{"compound": "In3Ga4AlAs8", "space_group": "Pm", "system": "constrained to the In3Ga4AlP8 lattice", "method": "DFT-PBE", "average distance from each atom to its closest neighbor [angstrom]": 2.419, "avg. NN distance at the As site (4 neighbors) [angstrom]": 2.460}